Computed values

crystal, system, theory, remark, log10(k/s⁻¹) from the adsorbed state at 250 °C
non-crystalline Si3N4 with 4.3 surface NH2 and 4.3 surface NH per square nanometer, "reaction N-H* + Ru(tmm)(CO)3 → N-Ru(CO)3(tmm·H)* (Ru(tmm)(CO)3 = tricarbonyl(trimethylenemethane)ruthenium) at a full inhibitor layer of trichloro(propyl)silane (bound by Si(nPr)Cl3 + H* → SiC3H7Cl2* + HCl; 2.6 per nm²), 10 Pa gas pressure, 1.16 nm² cell", transition-state theory on ωB97M-V//r²SCAN+rVV10, "not checked against measurements; a higher saddle may lie on the way; from a constrained structure, not a true saddle; its edge-sharing tetrahedra may be unusually reactive; one patch of a glass that a learned potential made; the slab has a lower form; with estimated vibrations", -13.5
non-crystalline SiO2 with 4.1 surface OH groups per square nanometer, "reaction Ru(tmm)(CO)3 → Ru(tmm)(CO)2* + CO (Ru(tmm)(CO)3 = tricarbonyl(trimethylenemethane)ruthenium) at a full inhibitor layer of butanoic acid (bound by nPrCOOH + OH* → C4H7O2* + H2O; 3.4 per nm²), less one molecule per cell,, 10 Pa gas pressure, 1.45 nm² cell", transition-state theory on rev-vdW-DF2//r²SCAN+rVV10, not checked against measurements; an unconfirmed saddle; one patch of a glass that a learned potential made; the slab has a lower form; with estimated vibrations, -3.8
"Ru (0001), bare", "reaction [C2H2N3]H* + Ru(EtCp)2 → [C2H2N3]Ru(EtCp)* + EtCpH (Ru(EtCp)2 = bis(ethylcyclopentadienyl)ruthenium) at a full inhibitor layer of 1,2,4-triazole (bound by triazole → C2H3N3*; 3.8 per nm²), 10 Pa gas pressure, 1.57 nm² cell", transition-state theory on optB88-vdW//r²SCAN+rVV10, not checked against measurements; with estimated vibrations, -6.9
"W (110), bare", "reaction Hf(NMe2)4 → Hf(NMe2)3* + NMe2* (Hf(NMe2)4 = tetrakis(dimethylamido)hafnium) at a full inhibitor layer of ethanol (bound by EtOH → C2H5O* + ½ H2; 6.7 per nm²), less one molecule per cell,, 10 Pa gas pressure, 1.48 nm² cell", transition-state theory on rev-vdW-DF2//r²SCAN+rVV10, "not checked against measurements; from a constrained structure, not a true saddle; its electronic state is in doubt; the reference layer relaxed to a lower form; with estimated vibrations", -20.9
non-crystalline Al2O3 with 7.2 surface OH groups per square nanometer, "reaction [C6H6N]* + Ru(tmm)(CO)3 → [C6H6N]Ru(tmm)(CO)2* + CO (Ru(tmm)(CO)3 = tricarbonyl(trimethylenemethane)ruthenium) at a full inhibitor layer of aniline (bound by aniline + OH* → C6H6N* + H2O; 4.5 per nm²), 10 Pa gas pressure, 1.11 nm² cell", transition-state theory on rev-vdW-DF2//r²SCAN+rVV10, "not checked against measurements; from a constrained structure, not a true saddle; one patch of a glass that a learned potential made; the slab has a lower form; with estimated vibrations", -57.1
non-crystalline HfO2 with 6.7 surface OH groups per square nanometer, "reaction O-H* + Hf(NMe2)4 → O-Hf(NMe2)3* + HNMe2 (Hf(NMe2)4 = tetrakis(dimethylamido)hafnium) at a full inhibitor layer of hexanethiol (bound by HexSH + OH* → C6H13S* + H2O; 4.2 per nm²), 10 Pa gas pressure, 1.19 nm² cell", transition-state theory on HSE06-D3(BJ)//r²SCAN+rVV10, "not checked against measurements; a higher saddle may lie on the way; from a constrained structure, not a true saddle; one patch of a glass that a learned potential made; the top may be a constrained point on the way into the layer; with estimated vibrations", -19.0
"Cu (111), bare", "reaction Hthd → C11H19O2* + H* (by C-H scission; Hthd = 2,2,6,6-tetramethyl-3,5-heptanedione (enol)), 10 Pa gas pressure, 1.48 nm² cell", transition-state theory on rev-vdW-DF2//r²SCAN+rVV10, this method missed its lab check on sticking probabilities; with estimated vibrations, 0.7
non-crystalline Ta2O5 with 4.7 surface OH groups per square nanometer, "reaction BuSH → SBu* + H* (by S-H scission; BuSH = butanethiol), 10 Pa gas pressure, 1.27 nm² cell", transition-state theory on HSE06-D3(BJ)//r²SCAN+rVV10, r2SCAN+rVV10 missed its lab check on sticking probabilities; one patch of a glass that a learned potential made; the slab has a lower form; with estimated vibrations, 5.6